NaZn$_{2}$BO$_{3}$F$_{2}$ (R-3c), under 5 GPa by PBEsol+D3 (remark: doubtful: it includes the strain energy of another functional's geometry) -> enthalpy relative to the R32 structure 0.370 meV/atom